Compound	System	Theory	Restoring force on OH at 6.49 fs [eV/Å]	Restoring force on OH at 13.42 fs [eV/Å]	Restoring force on OH at 19.66 fs [eV/Å]	Restoring force on OH at 27.79 fs [eV/Å]	Restoring force on OH at 36.62 fs [eV/Å]	Restoring force on OH at 45.62 fs [eV/Å]
rearranged form of hydroxylated hexagonal La2O3(0001), with OH	recoil ejection of OH from the surface, single trajectory, recoil energy 6.239 eV, whole OH group kicked along the outward surface normal, 2 O–La bonds to the surface, group's O atom 0.76 Å below the topmost atom, 1.20 nm² cell, 0 K	r2SCAN molecular dynamics	1.59	1.73	1.53	1.22	0.90	0.70